At the r2SCAN meta-GGA level, a (10-1)-oriented double perovskite Ca2CoTaO6 surface (no spin) shows an E_surf of 1.67 J/m².

According to r2SCAN meta-GGA, a (01-15)-oriented SrCaAlTaO6 surface (space group R3) has an E_surf of 1.45 J/m².

According to r2SCAN meta-GGA, a (210)-oriented NbV2O6 surface (space group P42/mnm) has an E_surf of 1.01 J/m².

At the r2SCAN meta-GGA level, a (102)-oriented CdGa2SnN4 surface (space group I-4) shows an E_surf of 1.69 J/m².